| crystal | system | method | remark | result |
|---|---|---|---|---|
| parallel bilayer of MoS2 with its upper layer shifted 5/12 of the cell's long diagonal from AbA AbA stacking | under a vertical pressure of 1 GPa, sites lettered from the bottom, anions in capitals, AbA BcB is at 1/3 | r²SCAN+rVV10 | not checked against measurements | energy (enthalpy) relative to AbA BcB stacking 11.40 meV per unit cell; interlayer spacing between the facing atomic planes 3.047 Å; electrostatic potential step (vacuum above minus below) -45.1 mV |
| a parallel bilayer of H-MoTe2 in AbA AbA stacking | under a vertical pressure of 8 GPa, sites lettered from the bottom, anions in capitals | DFT (LDA) | not checked against measurements | energy (enthalpy) relative to AbA BcB stacking 478.47 meV per unit cell; interlayer spacing between the facing atomic planes 3.518 Å |
| a parallel bilayer of MoSe2 in AbA AbA stacking | under a vertical pressure of 4 GPa, sites lettered from the bottom, anions in capitals | optB86b-vdW | not checked against measurements; sensitive to the choice of valence shells | energy (enthalpy) relative to AbA BcB stacking 214.71 meV per unit cell; interlayer spacing between the facing atomic planes 3.413 Å |
| on-top (AbA AbA) configuration of parallel double-layer WSe2 | under a normal load of 8 GPa, stacking sequence read from the bottom, uppercase = anion | optB86b-vdW | not checked against measurements; sensitive to the choice of valence shells | energy (enthalpy) relative to AbA BcB stacking 341.87 meV per unit cell; interlayer spacing between the facing atomic planes 3.251 Å |
| a parallel bilayer of WS2 in AbA AbA stacking | under a vertical pressure of 8 GPa, sites lettered from the bottom, anions in capitals | r²SCAN+rVV10 | not checked against measurements | energy (enthalpy) relative to AbA BcB stacking 303.63 meV per unit cell; interlayer spacing between the facing atomic planes 3.169 Å |